{"compound": "silver difluoride (AgF2)", "space_group": "Cmce", "system": "(010)-plane biaxial strain: +1.5%", "method": "HSE06+D3(BJ)", "electronic DOS in a window of about ±0.2 eV centered on the Fermi energy [states/eV per atom]": 0.370, "strain energy [meV/atom]": 2.476, "avg. in-plane stress (+ = tension) [GPa]": 1.874}
{"compound": "LaPdAuSn2", "space_group": "P4/nmm", "method": "vdW-DF-C09", "electronic DOS in a window of about ±0.2 eV centered on the Fermi energy [states/eV per atom]": 0.405}